{"formula": "Co2 Fe1 Ge2 Mn1", "sg": "P2₁/c", "case": "m/n superlattice, m = 2, n = 2", "xc": "GGA-PBEsol", "E_form [eV/atom]": -0.2}
{"formula": "ordered Ta₀.₅Nb₁.₅CoNi", "sg": "I4mm", "case": "m/n superlattice, m = 1, n = 1", "xc": "N12", "remark": "doubtful: it includes the strain energy of another functional's geometry", "E_form [eV/atom]": -0.1}
{"formula": "Rh4 Y3 Zr1", "sg": "P4/mmm", "xc": "r²SCAN", "E_form [eV/atom]": -0.9}
{"formula": "Au1 Cu2", "sg": "Cmcm", "xc": "DFT-LDA", "remark": "doubtful: it includes the strain energy of another functional's geometry", "E_form [eV/atom]": 0.0}
{"formula": "Nb3 Si1", "sg": "Pmmn", "xc": "r²SCAN", "E_form [eV/atom]": -0.2}
{"formula": "Mg1 Se1", "sg": "P4₂/mnm", "xc": "GGA-PBEsol", "E_form [eV/atom]": -1.2, "lab value": "Mg1 Se1 (phase not stated): formation enthalpy = -272.9 kJ/mol"}
{"formula": "ordered Sn₀.₅Ge₀.₅O₂", "sg": "Cmmm", "xc": "GGA-PBEsol", "E_form [eV/atom]": -1.7}
{"formula": "As1 Ga2 In1 P1 Sb1", "sg": "Pmm2", "case": "m/n superlattice, m = 1, n = 1", "xc": "GGA-PBEsol", "E_form [eV/atom]": -0.2}